Task: estimate the ωB97M-V/SMD//B3LYP-D4 result for the intermediate in the aqueous cleavage of the Sc-O bond of Sc(OH)F(H2O)-OSc(OH)2(H2O) (a cluster model of Sc2O3) by HCl (3 further explicit waters, etchant at 1 mol/L, its parts already together, a path on which the metal first binds the new group; at this point: with the bond whole and a new group other than water on the metal).
Answer: Wiberg bond order between the central Sc and the leaving O 0.45, q_IAO(central Sc) 1.28 e, intrinsic atomic orbital (IAO) charge of the departing oxygen -0.83 e and Wiberg bond index (WBI) for the new Sc-Cl bond 0.62